DFT results

| compound | symmetry | case | theory | remark | result |
|---|---|---|---|---|---|
| In2Ti2O7 | C2/m, No. 12 | V_In^0 defect, at the In-rich extreme | r2SCAN | - | unrelaxed defect formation energy 11.09 eV; change in total magnetic moment 1 Bohr magnetons |
| Ba3N | P63/mcm | neutral Ba vacancy, Ba-rich | r2SCAN+rVV10 | - | unrelaxed defect formation energy 2.01 eV |
| chalcopyrite cadmium tin arsenide | I-42d, No. 122 | V_As^0 defect, at the As-rich extreme | r2SCAN+rVV10 | - | unrelaxed defect formation energy 2.46 eV |
| CoUS3 | Pnma, No. 62 | V_S^0 defect, 8d (0.17, 0.55, 0.67), S-rich chemical potentials | r2SCAN | - | unrelaxed defect formation energy 2.76 eV; change in total magnetic moment 2 Bohr magnetons |
| 3R-molybdenum ditelluride | - | V_Mo^0 defect, at the Mo-rich extreme | r2SCAN+rVV10 | - | unrelaxed defect formation energy 4.15 eV; change in total magnetic moment 0.0 Bohr magnetons |
| fergusonite lanthanum niobate | - | V_O^0 defect, at (0.24, 0.47, 0.18), Wyckoff 8f, μ_O at the O-rich limit | r2SCAN | - | unrelaxed defect formation energy 6.23 eV; change in total magnetic moment 0.0 Bohr magnetons |
| VRh3 | Pm-3m | neutral Rh vacancy, Rh-rich | r2SCAN | - | unrelaxed defect formation energy 2.95 eV; change in total magnetic moment 0.0 Bohr magnetons |
| spinel NiRh2S4 | - | V_S^0 defect, at the S-rich extreme | r2SCAN | - | unrelaxed defect formation energy 2.74 eV; change in total magnetic moment 0.9 Bohr magnetons |
| ordered TiGe0.125Si0.875 | P-1, No. 2 | V_Ti^0 defect, 2i site at (0.09, 0.41, 0.13), Ti-rich conditions | r2SCAN | - | unrelaxed defect formation energy 3.30 eV; change in total magnetic moment 0.0 Bohr magnetons |
| YVB4 | Pbam | neutral V vacancy, V-rich | r2SCAN | - | unrelaxed defect formation energy 4.62 eV; change in total magnetic moment 0.0 Bohr magnetons |
| ZnGaAlO4 | Imma | neutral Al vacancy, Al-rich | r2SCAN | - | unrelaxed defect formation energy 13.94 eV; change in total magnetic moment 3 Bohr magnetons |
| LaCu3Ru4O12 | Im-3 | neutral Cu vacancy, Cu-rich | r2SCAN | - | unrelaxed defect formation energy 1.72 eV; change in total magnetic moment 3 Bohr magnetons |
| β-gallia | C2/m, No. 12 | V_O^0 defect, 4i site at (0.5, 0, 0.76), O-rich conditions | r2SCAN | - | unrelaxed defect formation energy 5.09 eV; change in total magnetic moment 0.0 Bohr magnetons |
| CuZn2GaTe4 | I-42m, No. 121 | V_Te^0 defect, at the Te-rich extreme | r2SCAN+rVV10 | - | unrelaxed defect formation energy 4.05 eV; change in total magnetic moment 0.0 Bohr magnetons |
| Pd5Te | C2/m, No. 12 | V_Pd^0 defect, 4i site at (0.33, 0, 0.85), Pd-rich conditions | r2SCAN | - | unrelaxed defect formation energy 0.79 eV; change in total magnetic moment 0.0 Bohr magnetons |
| LiCaP3O9 | P-1, No. 2 | V_Li^0 defect, at the Li-rich extreme | r2SCAN | - | unrelaxed defect formation energy 6.82 eV; change in total magnetic moment 1 Bohr magnetons |
| Nb5AlSb2 | I4/mcm, No. 140 | V_Nb^0 defect, 4b position, fractional coordinates (0, 0.5, 0.25), niobium-rich conditions | r2SCAN | - | unrelaxed defect formation energy 1.80 eV; change in total magnetic moment 0.0 Bohr magnetons |
| Ca3In2Si3O12 garnet | - | V_Ca^0 defect, at the Ca-rich extreme | r2SCAN | - | unrelaxed defect formation energy 11.31 eV; change in total magnetic moment 2 Bohr magnetons |
| ordered In0.5Al0.5Sb | I-42d, No. 122 | V_In^0 defect, at the In-rich extreme | r2SCAN+rVV10 | - | unrelaxed defect formation energy 3.44 eV |
| Ca6SnO8 | Fm-3m, No. 225 | V_Sn^0 defect, at the Sn-rich extreme | r2SCAN | - | unrelaxed defect formation energy 11.77 eV; change in total magnetic moment 4 Bohr magnetons |
| Nb2Rh4Zn3 | C2/m, No. 12 | V_Rh^0 defect, 4i site at (0.34, 0, 0.11), Rh-rich conditions | r2SCAN | - | unrelaxed defect formation energy 2.47 eV; change in total magnetic moment 0.0 Bohr magnetons |
| Sr6Bi3O2 | I4/mmm, No. 139 | V_O^0 defect, at the O-rich extreme | r2SCAN+rVV10 | - | unrelaxed defect formation energy 5.57 eV |
| Nb2CAs MAX phase | P63/mmc, No. 194 | V_As^0 defect, at the As-rich extreme | r2SCAN | - | unrelaxed defect formation energy 2.57 eV; change in total magnetic moment 0.0 Bohr magnetons |
| Nb4N5 | I4/m, No. 87 | V_N^0 defect, 8h site at (0.19, 0.59, 0), N-rich conditions | r2SCAN | - | unrelaxed defect formation energy 2.76 eV; change in total magnetic moment 0.0 Bohr magnetons |
| ordered Cd0.125Zn0.875Se | F-43m, No. 216 | V_Cd^0 defect, at the Cd-rich extreme | r2SCAN | - | unrelaxed defect formation energy 3.77 eV |
| Ti6O | P-31c, No. 163 | V_Ti^0 defect, at the Ti-rich extreme | r2SCAN | - | unrelaxed defect formation energy 3.06 eV; change in total magnetic moment 0.0 Bohr magnetons |
| V5Mo4Mn | P4/mmm, No. 123 | Vac_Mo^0 defect, 2h site at (0.5, 0.5, 0.1), Mo-rich conditions | r2SCAN | ends as V on Mo's site beside a vacancy of V | unrelaxed defect formation energy 3.81 eV; change in total magnetic moment 0.0 Bohr magnetons |
| Hf2Ag | I4/mmm, No. 139 | V_Ag^0 defect, at the Ag-rich extreme | r2SCAN | - | unrelaxed defect formation energy 1.66 eV; change in total magnetic moment 0.0 Bohr magnetons |
| Ti3VN4 | Pm-3m, No. 221 | Vac_N^0 defect, 3d position, fractional coordinates 0.5, 0, 0, N-rich chemical potential | r2SCAN | - | unrelaxed defect formation energy 3.17 eV; change in total magnetic moment 0.0 Bohr magnetons |
| C2H6ClCuN7 | P21/c, No. 14 | V_N^0 defect, 4e (0.12, 0.56, 0.59), N-rich environment | r2SCAN+rVV10 | - | unrelaxed defect formation energy -0.90 eV; change in total magnetic moment 1 Bohr magnetons |
| tungsten digermanide (WGe2) | I4/mmm, No. 139 | V_W^0 defect, at the W-rich extreme | r2SCAN | - | unrelaxed defect formation energy 1.42 eV; change in total magnetic moment 0.0 Bohr magnetons |
| triclinic copper(II) tungstate | P-1, No. 2 | V_Cu^0 defect, at the Cu-rich extreme | r2SCAN | - | unrelaxed defect formation energy 4.71 eV; change in total magnetic moment 2.9 Bohr magnetons |